Simulation summary

PbZn3TeSSe2 [Cm]
functional: GGA-PBEsol
remark: doubtful: the cell and its end members may not have kept one structure
energy of mixing from PbZn3S2Se2 and PbZn3Te2Se2 in the Cmm2 structure: -10.49 meV/atom